DFT results

| crystal | space group | functional | V/N [Å3/atom] |
|---|---|---|---|
| SrAgIn2Ge | I4mm | DFT (PBEsol) | 24 |